| crystal | symmetry | system | functional | remark | result |
|---|---|---|---|---|---|
| H-containing amorphous SiBCN (8 at.% H, simulated as Si₂₈B₂₄N₅₄C₈H₁₀) | - | reaction B-N + H2O → B-OH + H-N of one molecule with one B-N bond, at one 1.45 Å bond picked for a low transition state, with the attacked B bonded to 3 N, and the leaving N to 1 H and 2 B at angles of 104° and 118° to the bond, before the molecule comes | r2SCAN+rVV10 | the glass is a bond-switching model | attacked-B Bader charge 2.28 e; QTAIM charge of the leaving N atom -2.00 e |
| unsupported (100) nanosheet of 4 cation layers taken from the Pbcn polymorph of GeO₂ (isostructural with α-PbO₂) | - | orientation given in the axes of a 4.3 × 5.3 × 4.8 Å cell, both faces clean | one-shot HSE06 on r2SCAN+rVV10 orbitals and geometries | not checked against measurements; the k-mesh can miss a band edge | electron affinity from the bulk CBM, averaged over both surfaces 6.14 eV |
| tetragonal SrTiO₃ | I4/mcm | O monovacancy (V_O), charge +2, on the O site with 2 Ti at 1.96 Å and 4 Sr at 2.76 Å, atom: O with 2 Ti at 1.93 to 2.00 Å and 4 Sr at 2.67 to 2.98 Å, 2.6 Å from the defect | r2SCAN meta-GGA | - | net Bader charge on O in the ground state -1.31 e; Δq_Bader(O) relative to the pristine bulk 0.00 e |
| (101)-oriented α-cristobalite SiO₂ with a single-silanol surface concentration of 4.9 × 10¹⁴ cm⁻² | - | B atom (in BClH2N; bonded to N and Cl, and to O of the surface) of the adsorbed product of the step O-BCl2* + NH3 → O-BCl(NH2)* + HCl (earlier: BCl3 binds at O-H and loses Cl as HCl), θ = 0.61 nm⁻² | r2SCAN ΔSCF on r2SCAN+rVV10 geometries | its lab check passed, but had no case like this; the product may have lower forms | B 1s core ionization energy (relative to the vacuum level of the surface with no adsorbate, calibrated using one experimental peak) 198.48 eV |
| gas-phase reaction MoO2Br2 + B(OH)(OSiH3)2 → MoO(OB(OSiH3)2)(OH)Br2 | - | second reactant: a molecular model of boron's hydroxyl; surface modeled: silica | transition-state theory with Eckart tunneling on r2SCAN-D4//ωB97X-D3(BJ) | not checked against measurements; part of the path wasn't followed, so the barrier may be higher | log10 of the high-pressure-limit rate constant (cm³ molecule⁻¹ s⁻¹) at 100 °C -25.7; log10 of the high-pressure-limit rate constant (cm³ molecule⁻¹ s⁻¹) at 200 °C -23.8; log10 of the high-pressure-limit rate constant (cm³ molecule⁻¹ s⁻¹) at 300 °C -22.5; log10 of the high-pressure-limit rate constant (cm³ molecule⁻¹ s⁻¹) at 400 °C -21.5 |
| amorphous InGaZnO4 (cooled at 3 K/ps) | - | Zn atom (bonded to 4 O; 2.57 Å from the defect) at interstitial H (charge -1; as a hydroxyl; nearest metals Zn at 2.3 Å, Zn at 2.6 Å, Zn at 2.6 Å, In at 2.7 Å and Zn at 2.9 Å) | r2SCAN meta-GGA | not checked against measurements; a learned potential made the glass; metals trap two of the electrons, and in HSE06 such forms are almost never as stable as charge +1; includes a lasting rearrangement of the glass; without the cell's charged background, about 0.2 eV higher per unit of positive charge; with the core hole its sign may differ | ΔEB(Zn 1s, initial state) with respect to the pristine-film Zn average 0.07 eV; Zn 1s binding energy shift in the initial-state approximation, relative to the same atom without the defect 0.27 eV |
| Mo in place of one Si atom 2.7 Å below the Si-terminated hexagonal MoSi2(10-11) surface | - | - | rev-vdW-DF2 | this method missed its lab check on pure metals | substitution energy E_sub (Mo on the Si site, elemental solid reference states) 1.73 eV; E_seg (vs. equivalent site 4.5 Å deep, negative when this site is preferred) -0.53 eV |
| aqueous-phase scission of the silicon–oxygen bond in Si(OH)₂F-OSi(OH)₃ (a molecular model for SiO₂) by HCl | - | with 3 extra water molecules treated explicitly, 1 mol L⁻¹ preassembled etchant, via an associative pathway | ωB97M-V/SMD//B3LYP-D4 | this method missed its lab check | largest free energy barrier at 25 °C measured from the reactants or any preceding minimum 80.3 kJ mol⁻¹; log10 of the Eyring rate constant per bond (s⁻¹) at 25 °C and 1 M preassociated etchant -1.3 |
| RhF₅ adsorbed at the Si-terminated (011) face of MnP-structured RhSi, with axes b < a < c | - | - | optB88-vdW//rev-vdW-DF2 | the same calculation in rev-vdW-DF2 missed its lab check on binding energies | free energy of adsorption with harmonic vibrational contributions at 200 °C and 10 Pa -5.55 eV; free energy of adsorption with harmonic vibrational contributions at 300 °C and 10 Pa -5.27 eV; free energy of adsorption with harmonic vibrational contributions at 400 °C and 10 Pa -4.99 eV |
| H₃PO₄ + SiF₂(OH)₂ → H₂O + SiF₂(OH)(OP(O)(OH)₂) in aqueous solution | - | solutes in molecular (undissociated) form, 1 M in pure water, implicit solvation only | LC-ωPBE-D3(BJ)/SMD//B3LYP-D4 | checked against only a few measurements | G(products) − G(reactants) at 25 °C 19.9 kJ mol⁻¹ |
| monoclinic (P21/c) ZrO2 with Y on 18.8% of the cation sites and compensating vacancies on 4.69% of the O sites | - | stress-free, one quasi-random Zr26Y6O61 cell | r2SCAN+rVV10 | - | ECN of Y 6.6; average bond length lav of Y 2.278 angstrom; ECN of Zr 6.4; average bond length lav of Zr 2.131 angstrom; ECN of O 3.3; average bond length lav of O 2.151 angstrom |
| MeSH adsorbed on fluorinated monoclinic HfO2(-111), with 18.3 F per nm² | - | molecular adsorption, coverage 0.76 nm⁻² | HSE06-D3//r2SCAN+rVV10 | not checked against measurements; the surface is metastable, as it has a lower form; a bond of the surface opens | energy of adsorption, negative when adsorption is favorable -0.97 eV |
| o-Hf₀.₅Zr₀.₅O₂(100) on a-SiO₂ | - | O atom (bonded to 1 Si at 1.67 Å, 1 Hf at 2.14 Å and 1 Zr at 2.19 Å; 2.1 Å from the defect's centre; 0.5 Å into the orthorhombic Hf0.5Zr0.5O2 from the interface) at an O vacancy (charge +2; 0.3 Å into the orthorhombic Hf0.5Zr0.5O2 from the interface) in a stack | PBEsol ΔSCF on HSE06 geometries | atoms' shifts narrowly missed their lab check; one small model of the interface; the alloy is an ordered stand-in; includes a wider rearrangement of the stack; atoms move off their sites; the defect has rebonded away from its first site | core-level O 1s binding-energy shift (relative to the mean line inside the orthorhombic Hf0.5Zr0.5O2 without the defect) 1.60 eV; initial-state part of the O 1s shift (relative to the mean line inside the orthorhombic Hf0.5Zr0.5O2 without the defect) 0.94 eV; final-state part of the O 1s CLS vs. the mean line in the interior of defect-free o-Hf₀.₅Zr₀.₅O₂ 0.66 eV |
| clean Si(001)-(2×1) with its surface layer replaced by As | - | reaction Ga (adatom) + As (top layer) → Ga (top layer) + As (adatom) (incorporation of an adatom), A = 2.36 nm² per surface cell | r2SCAN+rVV10 | - | avg. Ga-substrate bond distance (adatom) 2.69 angstrom; mean Ga-host bond distance (Ga in the surface layer) 2.54 angstrom |
| gaseous P(SH)⁺ | - | doublet, cation of: (sulfanyl)phosphorus | ωB97X-D3(BJ) | - | harmonic vibrational wavenumber (mode 1 of 3, in increasing order) 683 cm-1; harmonic vibrational wavenumber (mode 2 of 3, in increasing order) 777 cm-1; harmonic vibrational wavenumber (mode 3 of 3, in increasing order) 2604 cm-1 |
| Nb | Im-3m | Mo migration by the vacancy mechanism, path: the lowest for long-range travel, on Nb's site, paired with a vacancy of Nb | RPBE | an unconfirmed saddle | activation energy for migration 1.11 eV |
| a free-standing (110) film of 6 cation layers cut from tetragonal (P42/nmc) ZrO2 | - | indexed on a 3.6 × 3.6 × 5.2 Å cell, in-plane lattice relaxed, with areas as cut, bare | one-shot HSE06 on r2SCAN+rVV10 orbitals and geometries | not checked against measurements; the k-mesh can miss a band edge | electron affinity from the bulk CBM, averaged over both surfaces 3.12 eV |
| clean Mo(110) surface | - | reaction Mo(CO)6 → Mo(CO)5* + CO* at a full inhibitor layer of 1,3-dimethylimidazol-2-ylidene (bound by IMe → C5H7N2* + ½ H2; 2.6 per nm²), less one molecule per cell,, A = 1.54 nm² per cell | r2SCAN+rVV10 | not checked against measurements; from a constrained structure, not a true saddle | energy of the transition state with respect to the separated reactants -4.97 eV; ΔETS, inhibited minus uninhibited surface, each at its best site 0.35 eV |
| removal of OH from gaseous GeH₂(OH)₂ to leave GeH₂(OH) | - | - | CCSD(T)//ωB97X-D3(BJ) | not checked against measurements | dissociation energy at 0 K 4.53 eV |
| O-vacancy defect near the interface of an amorphous HfO₂ film on amorphous In₃GaZn₂O₈ | - | 0.0 Å into the amorphous HfO2 from interface 2, total charge +1, reaction: H in the O vacancy → the vacancy + H on a nearby anion | HSE06 + transition-state theory with a kT/h prefactor | one path at one site in one model; the reactants have a lower arrangement; not checked against measurements | log10(k_forward [s⁻¹]), ZPE included, at 125 °C -3.1; log10(k_forward [s⁻¹]), ZPE included, at 400 °C 3.7 |
| Pbca-phase HfO₂:Sn (Sn on 6.25% of cation sites) containing uncompensated vacancies on 3.12% of O sites | - | fully relaxed Hf₃₀Sn₂O₆₂ supercell, one special quasi-random structure | r2SCAN meta-GGA | not checked against measurements | ΔE vs. Pca2_1 -10.2 meV per formula unit |
| elementary step Co(CH₂CCH₂)(CO)₃* + * → Co(CH₂CCH₂)(CO)₂* + CO* on Co(0001) | - | - | optB88-vdW//rev-vdW-DF2 | the same calculation in rev-vdW-DF2 missed its lab check | activation barrier relative to the adsorbed reactant 0.14 eV |
| β-Si₃N₄(0001) surface terminated with 6.0 NH₂ and 6.0 NH per nm² | - | loss peak (mostly the N-H stretch of weakly hydrogen-bonded NH2 bonded to Hf and Si) in the infrared difference spectrum (after less before, reacting groups only, field normal to the surface, 20 cm-1 line width) of the step N-HfCl3* + NH3 → N-HfCl2(NH2)* + HCl (earlier: HfCl4 binds at N-H and loses Cl as HCl), in-plane cell area of 1.5 nm² | r2SCAN+rVV10 | not checked against measurements; the product may have lower forms | integrated IR intensity of a single line as high as the loss peak, per cell 30 km/mol |
| the gas-phase reaction Ti(NCO)(NMe2)3 → Ti(NMe2)3 + NCO | - | - | a collision-limit estimate on PBE0-D3(BJ) | not checked against measurements | log10(k∞,max/s⁻¹) at 200 °C -33.6; log10(k∞,max/s⁻¹) at 300 °C -24.4; log10(k∞,max/s⁻¹) at 400 °C -18.0 |